Relaxed structures from a DFT study of Al(CH3CH(CH2)CH3)3 adsorbed on Al/Ni-terminated NiAl(110) precovered with 1.2 iPr-amd per nm²

They can include metastable forms and reference structures, such as a clean host or a free molecule. Learned potentials proposed many of the starting structures, and made any amorphous part.

A slab (Al57C28H61N4Ni56), relaxed in rev-vdW-DF2 with the first 56 atoms held:
206
Lattice="14.112 0 0 -4.704 11.6418 0 0 0 30" pbc="T T F"
Ni 0 0 6
Ni 7.056 0 6
Al 4.704 0.832 6
Al 11.76 0.832 6
Ni 2.352 1.663 6
Ni 9.408 1.663 6
Al 0 2.495 6
Al 7.056 2.495 6
Ni 4.704 3.326 6
Ni 11.76 3.326 6
Al 2.352 4.158 6
Al 9.408 4.158 6
Ni 0 4.989 6
Ni 7.056 4.989 6
Al -2.352 5.821 6
Al 4.704 5.821 6
Ni 2.352 6.652 6
Ni 9.408 6.652 6
Al 0 7.484 6
Al 7.056 7.484 6
Ni -2.352 8.316 6
Ni 4.704 8.316 6
Al 2.352 9.147 6
Al 9.408 9.147 6
Ni 0 9.979 6
Ni 7.056 9.979 6
Al -2.352 10.81 6
Al 4.704 10.81 6
Ni 3.528 0 8.037
Ni 10.584 0 8.037
Al 1.176 0.832 8.037
Al 8.232 0.832 8.037
Ni 5.88 1.663 8.037
Ni 12.936 1.663 8.037
Al 3.528 2.495 8.037
Al 10.584 2.495 8.037
Ni 1.176 3.326 8.037
Ni 8.232 3.326 8.037
Al -1.176 4.158 8.037
Al 5.88 4.158 8.037
Ni 3.528 4.989 8.037
Ni 10.584 4.989 8.037
Al 1.176 5.821 8.037
Al 8.232 5.821 8.037
Ni -1.176 6.652 8.037
Ni 5.88 6.652 8.037
Al 3.528 7.484 8.037
Al 10.584 7.484 8.037
Ni 1.176 8.316 8.037
Ni 8.232 8.316 8.037
Al -1.176 9.147 8.037
Al 5.88 9.147 8.037
Ni -3.528 9.979 8.037
Ni 3.528 9.979 8.037
Al 1.176 10.81 8.037
Al 8.232 10.81 8.037
Ni 0.014 0.009 10.019
Al 4.69 0.822 10.046
Ni 2.348 1.669 10.048
Al 0.004 2.511 10.042
Ni 4.688 3.323 10.024
Al 9.401 4.156 10.028
Ni -0.016 5.006 10.045
Ni 7.04 5 9.994
Ni 2.354 6.676 10.024
Al 7.047 7.479 10.045
Ni 4.7 8.32 10.039
Al 2.366 9.171 10.043
Ni 0.007 9.975 10.023
Ni 7.049 9.968 10.008
Ni 7.065 0.024 10.079
Al 11.758 0.833 10.08
Al 7.05 2.494 10.068
Ni 11.747 3.32 10.057
Al 2.349 4.163 10.06
Al -2.332 5.844 10.148
Al 4.695 5.822 10.058
Ni 9.435 6.665 10.093
Al -0.027 7.483 10.11
Ni -2.37 8.305 10.133
Al 9.406 9.155 10.074
Al -2.342 10.817 10.056
Al 4.697 10.811 10.056
Ni 9.405 1.662 10.184
Ni 8.235 3.358 11.936
Ni 1.259 8.344 11.948
Ni 3.528 0.027 12.002
Ni 5.826 1.649 11.952
Ni 12.985 1.687 11.954
Ni 1.155 3.328 11.986
Ni 10.509 4.908 11.964
Ni 3.541 4.995 11.99
Ni 5.869 6.66 11.975
Ni 8.186 8.297 11.952
Ni -3.507 10.005 11.969
Ni 3.532 10.004 11.999
Ni 5.86 11.588 11.955
Al -1.194 4.183 12.14
Al 5.875 4.164 12.136
Al 1.22 5.798 12.085
Al 8.183 5.794 12.126
Al 8.237 10.805 12.139
Al 1.178 0.83 12.202
Al 3.509 2.517 12.186
Ni -1.137 6.729 12.234
Al 3.549 7.494 12.178
Al 5.874 9.149 12.2
Al -1.147 9.215 12.166
Al 1.172 10.806 12.168
Al 10.553 7.467 12.343
Al 8.235 0.845 12.438
Al 10.586 2.462 12.414
H 6.243 1.572 14.008
H 0.845 7.508 13.983
H 12.539 1.944 14.094
H 8.633 7.733 14.121
N -1.169 7.265 14.19
N 8.26 1.496 14.319
N 10.514 1.986 14.324
N 10.64 7.437 14.278
H 0.486 5.201 14.805
C 0.164 7.355 14.849
C 6.907 1.614 14.911
H 7.01 3.781 14.935
C -2.292 7.388 14.91
C 9.37 1.811 14.998
C 11.845 1.936 14.971
H 8.996 5.444 15.006
C 9.342 7.589 14.972
H 5.192 7.263 15.1
H 7.091 11.415 15.058
H 11.984 4.096 15.188
H 2.046 11.116 15.216
H 3.932 6.034 15.305
H -0.068 9.479 15.302
H 9.62 9.72 15.269
H 1.682 2.868 15.451
C 6.586 2.967 15.545
C 0.619 6.048 15.497
H 3.265 2.082 15.584
H 5.492 3.095 15.56
C 6.486 0.403 15.744
C 12.157 0.612 15.672
H 1.691 6.117 15.738
C 8.856 6.313 15.669
C 0.431 8.59 15.72
H 1.516 8.786 15.705
H 13.248 0.507 15.776
C 12.219 3.188 15.77
H 3.125 3.849 15.774
C 4.767 6.54 15.816
C 9.176 8.865 15.803
H 5.392 0.417 15.883
H 7.782 6.408 15.891
H 8.101 9.068 15.928
C 2.636 2.888 16.004
H -0.809 3.183 15.966
H 5.55 5.777 16
H 0.083 5.808 16.428
C -2.243 7.505 16.416
C 9.329 2.035 16.492
H 6.957 3.07 16.573
H 9.373 6.101 16.619
H 6.949 0.37 16.742
H 11.723 0.516 16.679
H 9.254 3.116 16.697
H 11.702 3.258 16.738
H -2.176 8.562 16.715
H -1.385 6.978 16.836
H 0.133 8.477 16.77
H 9.62 8.806 16.806
H 10.966 7.09 16.866
H 3.561 7.953 16.879
H 8.481 1.535 16.963
H 10.244 1.677 16.968
C 4.339 7.202 17.126
H 5.881 8.74 17.053
H 0.74 1.318 17.244
H 2.322 0.511 17.383
C 2.437 2.682 17.507
H 2.741 5.856 17.72
C 5.513 7.964 17.744
C 1.714 1.353 17.758
H 4.462 1.98 17.866
H 1.779 3.494 17.876
H 6.355 7.287 17.965
C 3.733 6.166 18.096
C 3.774 2.753 18.265
Al 4.743 4.478 18.396
H 7.289 5.02 18.438
H 5.224 8.456 18.686
H 1.538 1.188 18.832
H 6.961 3.335 18.852
C 6.628 4.373 19.046
H 3.534 6.645 19.075
H 3.611 2.448 19.321
H 7.351 6.787 20.265
C 6.846 4.679 20.544
H 5.641 6.498 20.642
H 7.887 4.409 20.811
C 6.669 6.165 20.862
H 6.017 2.758 21.19
H 4.861 4.109 21.256
C 5.919 3.83 21.419
H 6.865 6.369 21.926
H 6.128 3.973 22.49

A slab (Al57C28H61N4Ni56), relaxed in rev-vdW-DF2 with the first 56 atoms held:
206
Lattice="14.112 0 0 -4.704 11.6418 0 0 0 30" pbc="T T F"
Ni 0 0 6
Ni 7.056 0 6
Al 4.704 0.832 6
Al 11.76 0.832 6
Ni 2.352 1.663 6
Ni 9.408 1.663 6
Al 0 2.495 6
Al 7.056 2.495 6
Ni 4.704 3.326 6
Ni 11.76 3.326 6
Al 2.352 4.158 6
Al 9.408 4.158 6
Ni 0 4.989 6
Ni 7.056 4.989 6
Al -2.352 5.821 6
Al 4.704 5.821 6
Ni 2.352 6.652 6
Ni 9.408 6.652 6
Al 0 7.484 6
Al 7.056 7.484 6
Ni -2.352 8.316 6
Ni 4.704 8.316 6
Al 2.352 9.147 6
Al 9.408 9.147 6
Ni 0 9.979 6
Ni 7.056 9.979 6
Al -2.352 10.81 6
Al 4.704 10.81 6
Ni 3.528 0 8.037
Ni 10.584 0 8.037
Al 1.176 0.832 8.037
Al 8.232 0.832 8.037
Ni 5.88 1.663 8.037
Ni 12.936 1.663 8.037
Al 3.528 2.495 8.037
Al 10.584 2.495 8.037
Ni 1.176 3.326 8.037
Ni 8.232 3.326 8.037
Al -1.176 4.158 8.037
Al 5.88 4.158 8.037
Ni 3.528 4.989 8.037
Ni 10.584 4.989 8.037
Al 1.176 5.821 8.037
Al 8.232 5.821 8.037
Ni -1.176 6.652 8.037
Ni 5.88 6.652 8.037
Al 3.528 7.484 8.037
Al 10.584 7.484 8.037
Ni 1.176 8.316 8.037
Ni 8.232 8.316 8.037
Al -1.176 9.147 8.037
Al 5.88 9.147 8.037
Ni -3.528 9.979 8.037
Ni 3.528 9.979 8.037
Al 1.176 10.81 8.037
Al 8.232 10.81 8.037
Al 4.694 0.825 10.027
Al -0.002 2.504 10.048
Ni 4.68 3.313 9.957
Al 2.355 4.176 10.008
Ni 0.01 5.02 9.996
Al 4.694 5.837 10.034
Ni 2.342 6.672 10.046
Al 7.055 7.497 10.04
Ni -2.336 8.31 10.004
Ni 4.695 8.344 10.04
Al -2.347 10.804 10.042
Al 11.756 0.819 10.051
Ni 2.321 1.655 10.064
Ni 9.426 1.7 10.13
Al 7.06 2.481 10.055
Ni 11.72 3.325 10.068
Ni 7.079 4.998 10.114
Al -2.353 5.824 10.076
Ni 9.405 6.611 10.077
Al 0.012 7.51 10.074
Al 9.407 9.146 10.073
Al 2.354 9.15 10.062
Ni 0.036 9.996 10.072
Ni 7.066 9.992 10.073
Al 4.693 10.818 10.101
Ni 2.328 11.611 10.075
Ni 14.109 0 10.173
Al 9.386 4.149 10.152
Ni 3.542 0.006 11.945
Ni 5.826 1.614 11.935
Ni 12.923 1.678 11.926
Ni 1.238 3.391 11.91
Ni 3.468 4.999 11.95
Ni 5.884 6.676 11.938
Ni -3.478 9.982 11.946
Ni 10.639 0.005 12.012
Al 5.719 4.147 11.996
Ni -1.139 6.684 11.984
Ni 8.192 8.319 11.977
Ni 1.23 8.365 12.038
Al 8.22 0.785 12.116
Al 3.548 2.496 12.098
Ni 7.99 3.312 12.148
Al -1.099 4.186 12.063
Ni 10.615 5.036 12.054
Al 3.562 7.453 12.15
Al 10.601 7.512 12.118
Ni 3.424 9.918 12.073
Al 1.166 5.859 12.178
Al -1.166 9.151 12.151
Al 5.863 9.168 12.184
Al 1.213 0.853 12.325
Al 10.653 2.455 12.295
Al 8.244 5.883 12.288
Al 8.293 10.849 12.494
Al 1.1 10.853 12.656
N 10.257 3.759 13.697
N 7.989 4.6 13.816
H 1.289 3.01 13.851
C 8.862 3.551 14.001
H 6.188 5.557 14.11
H 8.254 8.886 14.239
N 0.933 1.039 14.251
N 9.068 10.756 14.348
H 12.156 4.013 14.417
Al 2.513 9.198 14.383
H 5.732 3 14.492
H 11.152 6.232 14.539
H 6.304 0.421 14.697
H 7.545 1.996 14.701
C 6.831 4.897 14.735
H 3.858 0.293 14.797
H 3.406 2.221 14.83
C 1.233 2.387 14.786
H -1.209 9.432 14.794
C 1.114 11.072 14.803
H 9.268 1.64 14.891
C 11.148 4.09 14.866
H 10.607 8.56 14.858
C 0.314 0.105 14.977
C 8.514 2.434 14.96
H 1.744 5.791 15.01
H 0.409 7.782 14.998
C 8.671 9.518 15.059
H 4.573 10.67 15.082
H -0.843 2.564 15.225
C 5.934 3.772 15.251
H 0.064 4.086 15.401
C 10.975 5.518 15.355
H 4.021 6.659 15.367
C 1.412 7.879 15.444
C 2.581 2.597 15.452
H 4.969 4.223 15.514
H 7.852 6.643 15.515
H 4.791 8.972 15.46
C 4.069 9.804 15.546
C -0.256 11.289 15.472
C 0.094 3 15.576
H 2.727 3.68 15.581
C 9.831 8.706 15.624
H 1.741 10.617 15.598
C -1.084 10.033 15.709
H 6.779 10.405 15.657
H 11.195 2.081 15.784
H 9.964 5.675 15.752
C 7.321 5.76 15.893
C 1.895 6.485 15.865
H 9.461 7.721 15.933
H 8.457 2.768 16.007
C 11.106 3.141 16.07
C 7.531 9.71 16.055
H -2.085 10.324 16.052
H 6.338 3.291 16.152
H 11.694 5.733 16.163
C 3.376 6.444 16.237
H 7.029 8.747 16.229
H 2.653 2.124 16.441
H 1.266 8.459 16.38
C 0.324 0.205 16.486
H 6.454 6.102 16.48
H 10.307 9.151 16.507
H -0.639 9.384 16.478
H 7.987 5.198 16.567
H 3.661 5.46 16.642
H 7.65 0.461 16.669
H 5.124 1.342 16.705
H 0.18 2.841 16.661
H 10.196 3.271 16.669
H 11.947 3.391 16.73
C 4.651 0.355 16.821
H 13.485 0.632 16.841
H 1.143 0.84 16.834
H -0.017 5.988 16.812
H 3.589 7.19 17.017
C 3.755 10.094 17.041
H 7.871 10.081 17.031
H -4.273 10.867 16.955
H 9.364 0.422 17.145
C 1.059 5.985 17.052
H 2.769 9.658 17.303
C 3.673 11.599 17.319
H 3.696 0.492 17.354
H 1.343 4.968 17.366
H 0.596 11.386 17.471
H 4.96 8.424 17.828
H 1.207 6.656 17.916
C 4.765 9.487 18.027
H 5.727 10.018 17.972
H 8.091 0.156 18.365
H 4.397 9.575 19.063

A slab (Al57C28H61N4Ni56), relaxed in rev-vdW-DF2 with the first 56 atoms held:
206
Lattice="14.112 0 0 -4.704 11.6418 0 0 0 32.5" pbc="T T F"
Ni 0 0 6
Ni 7.056 0 6
Al 4.704 0.832 6
Al 11.76 0.832 6
Ni 2.352 1.663 6
Ni 9.408 1.663 6
Al 0 2.495 6
Al 7.056 2.495 6
Ni 4.704 3.326 6
Ni 11.76 3.326 6
Al 2.352 4.158 6
Al 9.408 4.158 6
Ni 0 4.989 6
Ni 7.056 4.989 6
Al -2.352 5.821 6
Al 4.704 5.821 6
Ni 2.352 6.652 6
Ni 9.408 6.652 6
Al 0 7.484 6
Al 7.056 7.484 6
Ni -2.352 8.316 6
Ni 4.704 8.316 6
Al 2.352 9.147 6
Al 9.408 9.147 6
Ni 0 9.979 6
Ni 7.056 9.979 6
Al -2.352 10.81 6
Al 4.704 10.81 6
Ni 3.528 0 8.037
Ni 10.584 0 8.037
Al 1.176 0.832 8.037
Al 8.232 0.832 8.037
Ni 5.88 1.663 8.037
Ni 12.936 1.663 8.037
Al 3.528 2.495 8.037
Al 10.584 2.495 8.037
Ni 1.176 3.326 8.037
Ni 8.232 3.326 8.037
Al -1.176 4.158 8.037
Al 5.88 4.158 8.037
Ni 3.528 4.989 8.037
Ni 10.584 4.989 8.037
Al 1.176 5.821 8.037
Al 8.232 5.821 8.037
Ni -1.176 6.652 8.037
Ni 5.88 6.652 8.037
Al 3.528 7.484 8.037
Al 10.584 7.484 8.037
Ni 1.176 8.316 8.037
Ni 8.232 8.316 8.037
Al -1.176 9.147 8.037
Al 5.88 9.147 8.037
Ni -3.528 9.979 8.037
Ni 3.528 9.979 8.037
Al 1.176 10.81 8.037
Al 8.232 10.81 8.037
Ni 7.069 0.01 10.02
Al 4.712 0.822 10.034
Ni 2.33 1.637 9.991
Ni 9.411 1.682 10.04
Ni 11.745 3.324 10.028
Al 9.382 4.165 10.037
Ni 0.017 4.971 10.006
Al 0.01 7.472 10.037
Al 9.419 9.14 10.042
Ni 7.088 9.999 10.003
Al 4.722 10.832 10.04
Ni 9.398 11.638 10.019
Al 11.764 0.842 10.066
Al -0.012 2.484 10.056
Al 7.056 2.507 10.061
Ni 4.706 3.354 10.134
Al 2.354 4.149 10.1
Ni 7.013 5.015 10.099
Al -2.346 5.818 10.073
Ni 2.384 6.655 10.084
Ni 9.44 6.659 10.073
Al 7.071 7.494 10.071
Ni 4.69 8.305 10.085
Al 2.343 9.165 10.063
Ni -0.026 9.954 10.064
Al -2.364 10.785 10.057
Al 4.683 5.809 10.172
Ni -2.344 8.296 10.197
Ni 10.547 4.941 11.942
Ni -1.113 6.643 11.947
Ni 3.568 10.044 11.948
Ni -1.161 11.585 11.935
Ni 10.597 0.046 11.991
Ni 5.883 1.655 11.954
Ni 12.933 1.661 11.999
Ni 1.126 3.255 11.993
Ni 8.236 3.339 11.989
Ni 5.952 6.722 12.04
Ni 1.131 8.302 11.97
Ni 8.309 8.354 11.992
Ni -3.564 9.953 11.958
Al 3.477 2.348 12.069
Al -1.176 4.149 12.14
Al 1.163 5.786 12.148
Al 5.952 9.244 12.055
Al 1.2 10.8 12.148
Al 1.167 0.788 12.163
Al 8.231 0.855 12.187
Al 10.584 2.497 12.198
Ni 3.435 4.769 12.242
Al 8.242 5.848 12.166
Al 3.476 7.594 12.185
Al 8.242 10.826 12.212
Al 5.925 4.164 12.328
Al 10.621 7.456 12.462
Al -1.186 9.126 12.478
N 4.593 6.944 13.611
N 4.775 4.534 13.918
H 10.641 5.291 14.023
C 3.981 5.686 13.978
H 5.795 8.504 14.236
H -1.225 11.169 14.18
N -2.871 7.214 14.335
N -1.68 9.193 14.398
H 4.071 1.705 14.574
H 6.468 2.375 14.633
C 5.122 7.781 14.747
H 2.224 6.616 14.802
H 3.417 9.141 14.772
H 2.754 2.851 14.942
C 10.916 5.894 14.926
H -1.084 5.351 14.998
C 2.888 5.769 15.031
C -2.289 8.194 15.043
H 2.279 4.857 15.051
H 6.715 6.363 15.108
C -1.388 10.491 15.051
C 3.77 2.54 15.228
C 4.787 3.669 15.158
H 0.756 10.162 15.161
H 8.858 6.454 15.311
H -3.513 10.887 15.256
C 6.195 3.125 15.393
H 6.95 3.925 15.37
H 11.905 4.05 15.461
C -2.017 5.133 15.544
C 4.091 8.639 15.485
C 6.016 6.984 15.688
C 9.659 5.877 15.797
C -0.062 10.499 15.818
C -2.579 11.096 15.802
H 2.237 0.545 15.856
H 9.313 4.836 15.91
H 4.569 4.362 15.984
H 3.293 5.932 16.045
H 4.625 9.424 16.044
H 3.486 8.069 16.203
H 0.169 11.523 16.152
H 3.735 2.16 16.262
H 6.6 7.671 16.32
H 6.231 2.638 16.382
H 5.438 6.329 16.358
H -1.856 5.349 16.611
C -2.375 8.172 16.552
H -0.062 9.849 16.706
H 9.821 6.292 16.803
H -2.685 10.73 16.831
H -2.206 7.162 16.932
H -3.385 8.477 16.869
H -1.647 8.835 17.021
H 1.757 3.679 17.586
H 0.3 5.782 17.856
H 3.152 4.562 18.268
C 2.27 3.951 18.527
H 1.694 6.662 18.535
C 0.846 6.004 18.79
H 2.628 3.019 18.995
H -0.475 3.581 18.957
H 11.018 6.567 19.223
H 0.168 6.582 19.443
C 1.314 4.704 19.458
H 8.756 5.261 19.595
C 0.108 3.834 19.865
H 10.901 4.016 19.94
H 0.479 2.86 20.245
C 10.936 6.852 20.285
H 10.371 7.796 20.336
H 1.877 4.974 20.373
C 8.804 5.57 20.654
H -2.156 7.065 20.658
H 8.235 6.507 20.758
C 11.055 4.418 20.961
C 10.263 5.735 21.091
Al -1.102 4.6 21.235
H 8.299 4.796 21.251
H 10.623 3.658 21.638
H 10.264 6.041 22.154
H 0.31 6.39 22.344
C -0.296 5.563 22.77
H 0.457 4.89 23.233
H -1.966 6.773 23.421
H 11.518 4.408 23.869
C -1.212 6.108 23.881
H 0.08 7.789 24.43
C -1.961 4.967 24.576
C -0.435 6.941 24.908
H -1.247 4.256 25.024
H 11.502 5.34 25.385
H 0.329 6.322 25.407
H -1.101 7.345 25.687
